When Gd(V) (9-fold site) in β-V₂O₅ (site fraction 1/8) is calculated with rVV10, the cell parameter a is 6.395 Å, the lattice parameter b is 3.614 Å, the c-axis length is 7.117 Å, the average distance from the dopant site to its nearest neighbor is 2.272 Å and the relative change in volume per atom is 0.717 %. We ran CHGNet 0.3.0 (machine-learned potential) on a 2D form of ordered W₀.₅Mo₀.₅Te₀.₅SSe₀.₅ and found that its mixing energy relative to isostructural WMoS₃Se and WMoTe₃Se sheets is 29.43 meV/atom. When neutral V(Pd) (site 3 of 4) in HfPd₉Sn₂ (space group P4/mmm) (24-atom host supercell) is calculated with GGA-PBEsol, the average DOS within approximately ±0.4 eV of the Fermi level is 0.266 states/eV per atom. We ran MS2 on AgCd₂AlTe₄ (space group I4̄2m) (remark: doubtful: it includes the strain energy of another functional's geometry) and found that its formation energy per atom is -0.4 eV/atom. We ran BEEF-vdW on Hf(Y) in YZnNiGe₂ (space group I4̄m2) (site fraction 1/5) and found that its average DOS within approximately ±0.4 eV of the Fermi level is 0.255 states/eV per atom. When the (100) face of TaCo₅ (space group Cmmm) (5.3 Å slab) is calculated with PET-OMat-S (machine-learned potential), the surface formation energy is 2.7 J/m². We ran r2SCAN+rVV10 on Sn(Fe) in CuAl2-type FeGe₂ (site fraction 1/8) and found that its average DOS within approximately ±0.4 eV of the Fermi level is 0.420 states/eV per atom, its spin polarization P close to the Fermi level is 0.16 %, its total magnetic moment per cell is 12.8 μB and its largest atomic spin magnetic moment is 2.444 μB. When Ca₄Sb₂N (space group I4/mmm) is calculated with PET-OMAD-S (machine-learned potential), the V/N is 25 A^3/atom. When neutral Mn(Ni) in Mn₃Fe₃Ni (space group R3m) (pure-element reservoirs, 28-atom supercell) is calculated with HSE (remark: doubtful: it includes the strain energy of another functional's geometry), the defect formation enthalpy ΔHf is 1.0 eV. We ran HSE on Fe(Al) in chalcopyrite AgAlTe₂ (site fraction 1/8) and found that its substitutional energy is 1.4 eV. We ran GGA-PBEsol on Bi(Sn) (site 1 of 3) in Ba₂Ir₃AgSn₄ (space group C222) (site fraction 1/12) and found that its substitutional energy is 0.5 eV. We ran GGA-PBEsol on Pb(Cu) in Cu₃Sn (space group P6₃/mmc) (site fraction 1/18) (remark: doubtful) and found that its substitutional energy is 2.1 eV. When a 2D form of ZrVTe₄ (space group P2/m) (layer count 2) is calculated with TM, the E_vac − EF is 5.0 eV. When the (010) surface of ZnVO3 (space group Cmcm) (20.3 Å film) is calculated with GGA-PBEsol, the surface formation energy is 0.8 J/m². We ran GGA-PBEsol on the (001) surface of ZnAs2 (space group P43212) (14.5 Å film) and found that its conduction band minimum below the vacuum level is 3.7 eV. We ran DFT-LDA on the (110) surface of SrAu3Sn2 (space group C2/m) (9.2 Å film) and found that its E_vac − EF is 3.5 eV. When the (101̄0) face of RaSr₂S₃ (space group P3̄m1) (11.3 Å slab) is calculated with r²SCAN, the surface formation energy is 1.1 J/m². We ran r2SCAN+D3(BJ) on Ge(Al) (next to 8 Al and 4 Cu) in CuAl₄ (space group I4/mmm) (dopant: Ge, 25%) and found that its average DOS within approximately ±0.4 eV of the Fermi level is 0.367 states/eV per atom. We ran r²SCAN on In2GaSb3 (space group Imm2) and found that its cell parameter a is 4.535 Å, its lattice parameter b is 13.60 Å, its c-axis length is 6.419 Å, its density is 5.574 g cm⁻³, its average distance from each atom to its closest neighbor is 2.720 Å and its shortest interatomic distance is 2.658 Å. We ran vdW-DF3-opt2 on a thin film exposing the (110) face of Pd₂AuZn (≈9 Å thick, Au → Ag substitution at the outermost Au sites) and found that its E_vac − EF is 5.0 eV. When a 2D form of GaAlSe₃ (space group C2/m) (1-layer slab) is calculated with r2SCAN+D3(BJ), the hole effective mass mh* harmonically averaged over directions is 2.769 m₀. When the (0001) face of Mn₃Sn (space group P6₃/mmc) (8.5 Å slab) is calculated with DFT-LDA, the E_vac − EF is 4.6 eV. When Ti4Ni2P3 (space group Amm2) is calculated with PBEsol+DMFT, the maximum dynamically screened moment of a d shell in the paramagnetic state is 0.115 μB, the maximum short-time (τ = 0) d-shell moment is 1.631 μB and the quasi-particle mass in units of the bare band mass is 1.193. When the (001) face of ZrGa₂Al₃ (space group C2/c) (3.9 Å slab) is calculated with DFT-LDA, the E_vac − EF is 4.4 eV. We ran r2SCAN+SOC on neutral Auᵢ in CaAuAl (space group Pnma) (pure-element reservoirs, 24-atom supercell) (remark: doubtful: it includes the strain energy of another functional's geometry) and found that its defect formation enthalpy ΔHf is 1.1 eV. We ran r2SCAN+rVV10 on Ni substituting for Co in CoAsO4 (space group Pnc2) (1 in 4) and found that its calculated maximum gap around the Fermi energy is 0.718 eV and its calculated HOMO-LUMO gap is 0.000 eV. We ran rev-vdW-DF2 on the (110) face of KSrRhH₆ (space group F4̄3m) (5.4 Å slab) and found that its valence band maximum below the vacuum level is 4.9 eV. When FeCo₃Ni₁₂ (space group P4/mmm) is calculated with PET-OMat-S (machine-learned potential), the single-crystal elastic constant C44 is 130.9 GPa and the isotropic Poisson ratio (VRH) is 0.279. When S(N) in Fe₇GaN₂ (space group Fm3̄m) (site fraction 1/8) is calculated with GGA-PBEsol, the cell parameter a is 7.459 Å, the avg. dopant–NN distance (6 neighbors) is 2.125 Å and the relative change in volume per atom is 3.092 %. We ran vdW-DF3-opt2 on Hf₂TaZr₃GaBi₂ (space group Amm2) and found that its average DOS within approximately ±0.4 eV of the Fermi level is 0.648 states/eV per atom. When CrFePd2Pt4 (space group P4/mmm) is calculated with PBEsol+DMFT, the maximum dynamically screened moment of a d shell in the paramagnetic state is 3.745 μB and the maximum short-time (τ = 0) d-shell moment is 3.941 μB. We ran r²SCAN on V₈Ga₂PbSi (space group I4/mmm) (remark: doubtful: two programs disagree under PBEsol) and found that its extinction coefficient k at 589 nm is 2.903.